First-principles data

SrCa2Hg2 (I4/mmm); PBEsol; net magnetic moment μ 0.00 μB per atom